Computed values

Within DFT (PBEsol), LaB$_{12}$Ge (space group P4/mmm) is found to have a N(E) within ~0.4 eV of E$_F$ of 0.131 states/eV per atom.